DFT results

According to r²SCAN+rVV10, Ba₃Sr₃As₄P₂ (P-62m) has a ratio of bulk modulus to shear modulus of 1.84, a longitudinal acoustic velocity of 4.05 km/s, a transverse speed of sound of 2.28 km/s, a vm of 2.53 km/s, a ΘD of 237 K and a minimal lattice thermal conductivity (k_min) of 0.47 W m⁻¹ K⁻¹.